## the aqueous cleavage of the Si-N bond of Si(OSiH3)3-NHSiH3 (a cluster model of silicon oxynitride) by HF with H3PO4, 3 further explicit waters, etchant at 1 mol/L, its parts already together, associative path
ωB97M-V/C-PCM//B3LYP-D4 results
remark: this method missed its lab check; the change with temperature is unreliable; ωB97M-V's Si-N barriers are far below those from measured etch rates
per-bond log10 TST rate (rate in s⁻¹) for 1 M preassociated etchant at T = 80 °C: 0.5
per-bond log10 TST rate (rate in s⁻¹) for 1 M preassociated etchant at T = 160 °C: 0.7

## hydrogen interstitial defect in amorphous In-Hf-Zn oxide of metal composition In:Hf:Zn = 3:1:2
DFT (r2SCAN) results
remark: a learned potential made the glass; not checked against measurements; leaves out levels buried in the valence band; some of its traps are shallow in r2SCAN, and may ionise in a larger cell
spread (standard deviation) across sites of the occupied Kohn–Sham defect state for a hydroxyl next to two trapped electrons, charge state -1: 0.32 eV

## amorphous In-Ga oxide (In:Ga = 2:1), In atom (bonded to 6 O; 3.98 Å from the defect) at an O vacancy holding one H (charge +1; as H on metal; the missing O was bonded to 4 In; nearest metals In at 2.1 Å, In at 2.1 Å, In at 2.4 Å, In at 2.5 Å and Ga at 3.4 Å)
DFT (r2SCAN) results
remark: not checked against measurements; a learned potential made the glass; without the cell's charged background, about 0.2 eV higher per unit of positive charge; with the core hole its sign may differ
ΔEB(In 1s, initial state) with respect to the pristine-film In average: -0.13 eV
In 1s binding energy shift in the initial-state approximation, relative to the same atom without the defect: 0.15 eV

## hafnium diboride (P6/mmm), vacancy-mediated migration of Li, on Hf's site, paired with a vacancy of Hf
RPBE on r2SCAN geometries results
remark: not checked against measurements; activation energies built on it missed their lab check
Em in the (001) plane: 4.72 eV
upper bound on the migration barrier for three-dimensional diffusion: 8.42 eV
highest saddle-point energy for solute jumps, relative to the most stable solute–vacancy pair: 1.40 eV

## A-lanthana, O self-interstitial (Oᵢ), net spin 0 μB at charge 0 and 1 μB at charge -1, in a metastable form at charge -1
DFT (r2SCAN) results
remark: one charge is never the lowest (negative U); depends on the cell's size; such energies were too low in their lab check
E_abs for electron photoemission to the conduction band from q = -1 (vertical): 0.92 eV

## substitutional Si on the Se site in freestanding 1T-HfSe₂ monolayer
r2SCAN+rVV10 with spin–orbit coupling results
remark: depends on the cell's size; such values missed their lab check
transition level ε(0/-1) measured from the VBM: 0.48 eV
transition level ε(0/-1) measured down from the CBM: 0.31 eV
position of the 0/-1 defect transition level relative to E_vac: -5.24 eV

## a-GaZnO (Ga:Zn = 1:5), Zn atom (bonded to 4 O; 3.48 Å from the defect) at interstitial H (charge -1; as H on metal; nearest metals Zn at 1.6 Å, Zn at 1.7 Å, Zn at 3.1 Å, Zn at 3.5 Å and Ga at 3.5 Å)
HSE06 on r2SCAN geometries results
remark: such values missed their lab check; a learned potential made the glass; usually not the lowest form at this charge; includes a lasting rearrangement of the glass
⁶⁷Zn quadrupole coupling constant (C_Q): 29.2 MHz

## vapor-phase protonolysis Rh(C5H4Et)(CO)2 + HBr → RhBr(CO)₂ + C5H5Et, EtCpH: 1-ethylcyclopentadiene
ωB97X-D3(BJ) results
entropy of activation at 298 K and 1 bar (singlet pathway, from separated reactants): -149.3 J/(mol K)
ΔZPE‡ (singlet, relative to separated reactants): -1.6 kJ/mol

## BH₃* → BH₂* + H* on acac-precovered Rh(111) (1.9 acac/nm²), 1.57 nm² cell, acac: acetylacetonate
rev-vdW-DF2 results
remark: this method missed its lab check on clean surfaces' barriers; any barrier to entering the layer is left out
transition-state energy relative to the gas-phase reactant: -2.46 eV

## a-GaZnO (Ga:Zn = 2:1), O atom (neighbours Zn at 1.83 Å (which has 3 O), Zn at 1.87 Å (4 O), Zn at 1.89 Å (4 O)), defect-free, quenched sample 6
DFT (r2SCAN) results
remark: not checked against measurements; a learned potential made the glass
ΔEB(O 1s, initial state) with respect to the pristine-film O average: -0.95 eV

## a-GaZnO (Ga:Zn = 1:2), O atom (bonded to 1 Ga and 3 Zn; 2.98 Å from the defect) at an O vacancy holding two H (charge 0; as two H on metals; the missing O was bonded to 2 Ga and 1 Zn; nearest metals Zn at 1.7 Å, Ga at 2.3 Å, Ga at 2.3 Å, Zn at 3.4 Å and Ga at 3.4 Å)
LAK on r2SCAN geometries results
remark: such values missed their lab check; a learned potential made the glass
oxygen-17 quadrupolar coupling C_Q: 2.48 MHz

## Ru(0001)-p(2×2)-O (θ = 1/4, hcp sites), C atom (in C6H18HfN3; bonded to 3 H and N; one of 6 alike) of the adsorbed product of the step Hf(NMe2)4 → Hf(NMe2)3* + NMe2*, coverage 0.99 per nm²
RPBE ΔSCF on r2SCAN+rVV10 geometries results
remark: not checked against measurements; the product may have lower forms
core-level C 1s binding-energy shift (relative to C bonded to 3 H and N in gaseous Hf(NMe2)4, a mean over 8 such atoms, after adding the adsorbate-free surface's work function): -0.62 eV

## a-SnO₂, reaction Sn-O + HBr → Sn-Br + H-O of one molecule with one Sn-O bond, at one 2.17 Å bond picked as typical, with the attacked Sn bonded to 6 O, and the leaving O to 3 Sn at angles of 101° and 106° to the bond, in the product
r2SCAN+rVV10 results
remark: a learned potential made the glass; other bonds change too; the molecule falls apart with no barrier
Bader charge on the attacked Sn atom: 2.43 e
QTAIM charge of the leaving O atom: -1.31 e
net atomic charge of the molecule's Br from Bader analysis: -0.49 e
Bader charge on the transferred H atom: 0.64 e

## Bi₃SbTe₆ (R3̄m), K at an interstitial site (Kᵢ), an ordered alloy
hybrid DFT (HSE06) results
remark: a lower state may be missing; this method missed its lab check
maximum stable charge state, q_max: 1 e
minimum stable charge q_min: 0.00 e

## Si(NH₂)₃-NH₂ + H2O reaction in aqueous solution (Si–N cleavage, silicon nitride cluster model), 2 further explicit waters, in pure water, an alternative to the lowest path found, associative path
PBE0-D3(BJ)/SMD//B3LYP-D4 results
remark: this method missed its lab check; ωB97M-V's Si-N barriers are far below those from measured etch rates
ΔG‡ at 25 °C (maximum rise in G from the reactants or any prior minimum): 77.2 kJ/mol

## zincblende AlN with 2.08% of the anion sites occupied by P, stress-free, Al48PN47 cell
r2SCAN+rVV10 results
Q_Bader(Al), mean: 2.49 e
Q_Bader(N), mean: -2.49 e
Q_Bader(P), mean: -2.35 e